Simulation summary

HfS2 (P-3m1) with 5.56% N substitution for S (1.7×10²¹ cm⁻³), bulk layered compound, periodic impurities in the neutral charge state, lattice vectors from r2SCAN+rVV10 before doping, SOC off by r2SCAN on r2SCAN+rVV10 geometries (remark: not checked against measurements) → dopant scattering potential for holes (rms matrix element times cell volume, between states 0.76 Å⁻¹ apart and 0.24 eV from the band edge) 26 eV Å³
As-doped ZnSe (F-43m, 6.25% of Se sites substituted, 1.4×10²¹ cm⁻³), non-SOC calculation, ordered array of neutral impurities, host at its undoped r2SCAN lattice constants by TASK on r2SCAN geometries (remark: not checked against measurements) → dopant scattering potential for holes (rms matrix element times cell volume, between states 0.78 Å⁻¹ apart and 0.21 eV from the band edge) 150 eV Å³
F-43m GaP host with beryllium incorporated at 3.12% of the gallium lattice positions (7.7×10²⁰ cm⁻³), non-SOC calculation, ordered array of neutral impurities, host at its undoped r2SCAN lattice constants by r2SCAN (remark: not checked against measurements) → dopant scattering potential for holes (rms matrix element times cell volume, between states 0.58 Å⁻¹ apart and 0.27 eV from the band edge) 21 eV Å³
niobium-doped 2H-MoTe2 (P63/mmc) at a doping level of 2.6×10²⁰ atoms/cm³ (2% Mo-site substitution), bulk layered compound, periodic impurities in the neutral charge state, lattice vectors from r2SCAN+rVV10 before doping, SOC off by r2SCAN on r2SCAN+rVV10 geometries (remark: not checked against measurements) → dopant scattering potential for holes (rms matrix element times cell volume, between states 1.08 Å⁻¹ apart and 0.10 eV from the band edge) 23 eV Å³
InAlP2 (P-4m2) with Be on 12.5% of the Al sites (1.4×10²¹ cm⁻³), ordered alloy, periodic array of neutral dopants, at the undoped r2SCAN lattice, no spin-orbit coupling by LAK on r2SCAN geometries (remark: not checked against measurements) → dopant scattering potential for holes (rms matrix element times cell volume, between states 0.78 Å⁻¹ apart and 0.21 eV from the band edge) 32 eV Å³
Mg-doped GaAlAs2 (P-4m2, 6.25% of Ga sites substituted, 6.8×10²⁰ cm⁻³), ordered alloy, periodically repeated neutral dopants, lattice constants fixed at the undoped r2SCAN values, no SOC by HSE06 on r2SCAN geometries (remark: not checked against measurements) → dopant scattering potential for holes (rms matrix element times cell volume, between states 0.55 Å⁻¹ apart and 0.21 eV from the band edge) 11 eV Å³
F-43m InSb host with silicon incorporated at 1.56% of the antimony lattice positions (2.3×10²⁰ cm⁻³), regular array of uncharged dopant atoms, r2SCAN+rVV10-optimized cell of the undoped host, spin-orbit effects omitted by LAK on r2SCAN geometries (remark: not checked against measurements) → dopant scattering potential for holes (rms matrix element times cell volume, between states 0.42 Å⁻¹ apart and 0.18 eV from the band edge) 33 eV Å³
BAs (F-43m) with Be on 1.56% of the B sites (5.7×10²⁰ cm⁻³), periodic array of neutral dopants, at the undoped r2SCAN lattice, no spin-orbit coupling by LAK on r2SCAN geometries (remark: not checked against measurements) → dopant scattering potential for holes (rms matrix element times cell volume, between states 0.57 Å⁻¹ apart and 0.35 eV from the band edge) 33 eV Å³
F-43m AlAs host with silicon incorporated at 3.12% of the arsenic lattice positions (6.8×10²⁰ cm⁻³), non-SOC calculation, ordered array of neutral impurities, host at its undoped r2SCAN lattice constants by LAK on r2SCAN geometries (remark: not checked against measurements) → dopant scattering potential for holes (rms matrix element times cell volume, between states 0.55 Å⁻¹ apart and 0.17 eV from the band edge) 100 eV Å³
CdTe (F-43m) with Sb on 3.12% of the Te sites (4.5×10²⁰ cm⁻³), periodic array of neutral dopants, at the undoped r2SCAN+rVV10 lattice, no spin-orbit coupling by TASK on r2SCAN geometries (remark: not checked against measurements) → dopant scattering potential for holes (rms matrix element times cell volume, between states 0.48 Å⁻¹ apart and 0.18 eV from the band edge) 160 eV Å³
ZnSe (F-43m) with N on 1.56% of the Se sites (3.4×10²⁰ cm⁻³), periodic array of neutral dopants, at the undoped r2SCAN lattice, no spin-orbit coupling by TASK on r2SCAN geometries (remark: not checked against measurements) → dopant scattering potential for holes (rms matrix element times cell volume, between states 0.48 Å⁻¹ apart and 0.13 eV from the band edge) 18 eV Å³
InAs (F-43m) with Hg on 1.56% of the In sites (2.8×10²⁰ cm⁻³), periodic array of neutral dopants, at the undoped r2SCAN+rVV10 lattice, no spin-orbit coupling by TASK on r2SCAN geometries (remark: not checked against measurements) → dopant scattering potential for holes (rms matrix element times cell volume, between states 0.45 Å⁻¹ apart and 0.17 eV from the band edge) 71 eV Å³
phosphorus-doped 2H-MoS2 (P63/mmc) at a doping level of 5.8×10²⁰ atoms/cm³ (1.56% S-site substitution), bulk layered compound, periodic impurities in the neutral charge state, lattice vectors from r2SCAN+rVV10 before doping, SOC off by HSE06 on r2SCAN+rVV10 geometries (remark: not checked against measurements) → dopant scattering potential for holes (rms matrix element times cell volume, between states 0.57 Å⁻¹ apart and 0.48 eV from the band edge) 140 eV Å³
P-doped ZnTe (F-43m, 6.25% of Te sites substituted, 1.1×10²¹ cm⁻³), regular array of uncharged dopant atoms, r2SCAN+rVV10-optimized cell of the undoped host, spin-orbit effects omitted by r2SCAN (remark: not checked against measurements) → dopant scattering potential for holes (rms matrix element times cell volume, between states 0.73 Å⁻¹ apart and 0.23 eV from the band edge) 32 eV Å³
γ-InSe (R3m) with P on 6.25% of the Se sites (1.1×10²¹ cm⁻³), bulk layered crystal, periodic array of neutral dopants, site beside 3 In (in its layer's lower half, along z), at the undoped r2SCAN+rVV10 lattice, site symmetry 3m, no spin-orbit coupling by LAK on r2SCAN+rVV10 geometries (remark: not checked against measurements; another form is close in energy, and other methods may prefer it) → dopant scattering potential for holes (rms matrix element times cell volume, between states 0.37 Å⁻¹ apart and 0.61 eV from the band edge) 220 eV Å³
γ-InSe in space group R3m with As on 6.25% of its Se sites, N(As) = 1.1×10²¹ cm⁻³, layered bulk, q = 0 dopants in a periodic supercell, site adjacent to 3 In on the −z side of its layer, cell fixed at the host r2SCAN+rVV10 lattice, dopant site 3m, spin-orbit coupling not included by TASK on r2SCAN+rVV10 geometries (remark: not checked against measurements; another form is close in energy, and other methods may prefer it) → dopant scattering potential for holes (rms matrix element times cell volume, between states 0.37 Å⁻¹ apart and 0.61 eV from the band edge) 230 eV Å³
cubic BN (F-43m) with a 6.25% Be fraction on the B sublattice (5.3×10²¹ cm⁻³), non-SOC calculation, ordered array of neutral impurities, host at its undoped r2SCAN lattice constants by HSE06 on r2SCAN geometries (remark: not checked against measurements) → dopant scattering potential for holes (rms matrix element times cell volume, between states 1.23 Å⁻¹ apart and 0.47 eV from the band edge) 40 eV Å³
C-doped GaAlAs2 (P-4m2, 3.12% of As sites substituted, 6.8×10²⁰ cm⁻³), ordered alloy, periodically repeated neutral dopants, lattice constants fixed at the undoped r2SCAN values, no SOC by HSE06 on r2SCAN geometries (remark: not checked against measurements) → dopant scattering potential for holes (rms matrix element times cell volume, between states 0.55 Å⁻¹ apart and 0.21 eV from the band edge) 61 eV Å³
heavily doped Ge (Fd-3m) with Mg substituting for 1.56% of the host atoms (6.8×10²⁰ cm⁻³), neutral dopants on a regular lattice, r2SCAN cell of the dopant-free crystal, SOC off, L valley used for the CBM by r2SCAN (remark: not checked against measurements) → dopant scattering potential for holes (rms matrix element times cell volume, between states 0.55 Å⁻¹ apart and 0.38 eV from the band edge) 160 eV Å³
F-43m ZnTe host with copper incorporated at 3.12% of the zinc lattice positions (5.6×10²⁰ cm⁻³), regular array of uncharged dopant atoms, r2SCAN+rVV10-optimized cell of the undoped host, spin-orbit effects omitted by r2SCAN (remark: not checked against measurements) → dopant scattering potential for holes (rms matrix element times cell volume, between states 0.52 Å⁻¹ apart and 0.21 eV from the band edge) 110 eV Å³
InP (F-43m) with Ca on 1.56% of the In sites (3.1×10²⁰ cm⁻³), periodic array of neutral dopants, at the undoped r2SCAN+rVV10 lattice, no spin-orbit coupling by LAK on r2SCAN geometries (remark: not checked against measurements) → dopant scattering potential for holes (rms matrix element times cell volume, between states 0.46 Å⁻¹ apart and 0.16 eV from the band edge) 28 eV Å³
Be-doped Ge (Fd-3m, 3.12 at.% substitutional Be, 1.4×10²¹ cm⁻³), neutral dopants on a regular lattice, r2SCAN cell of the dopant-free crystal, SOC off, L valley used for the CBM by TASK on r2SCAN geometries (remark: not checked against measurements) → dopant scattering potential for holes (rms matrix element times cell volume, between states 0.78 Å⁻¹ apart and 0.40 eV from the band edge) 97 eV Å³
Si-doped BAs (F-43m, 3.12% of As sites substituted, 1.1×10²¹ cm⁻³), non-SOC calculation, ordered array of neutral impurities, host at its undoped r2SCAN lattice constants by LAK on r2SCAN geometries (remark: not checked against measurements) → dopant scattering potential for holes (rms matrix element times cell volume, between states 0.66 Å⁻¹ apart and 0.48 eV from the band edge) 43 eV Å³